r2SCAN molecular dynamics gives one impact of a neutral 5 eV H atom on a-Si3N4 with F and NH after structural rearrangement (perpendicular incidence, target point 0.1 Å from the highest Si, line 0.69 Å from F lying 0.6 Å above the top and 0.10 Å from Si lying 0.8 Å below the top, substrate at 0 K) (remark: not checked against measurements; the total energy wasn't well conserved; one trajectory, not a mean; a learned potential made the glass) an exit energy of the reflected H of 3.37 eV and an energy ratio E1/E0 of the scattered H projectile of 67.4 %.